DFT results

Sr2LuSbO6 in P21/c | HSE06 | total magnetic moment per atom 0.00 μB per atom
GaLa$_3$O$_6$ in Cmc2$_1$, #36 | HSE06 | total magnetic moment per atom 0.00 μB per atom